Simulation summary

crystal & case & theory & remark & mean distance from B to 4 Si neighbours (for the defect's B, 64-site cell, one k-point) [Å] \\
\hline
c-Si & Fe_i-B_Si associate, 0 charge state, C_3v configuration & HSE06 at r2SCAN's lattice & further local modes may be missing & 2.118 \\